Computed values

Calculations on NiRuF6 [R-3] with r²SCAN+U yield a mass-specific isochoric heat capacity at 298 K of 0.595 J g⁻¹ K⁻¹.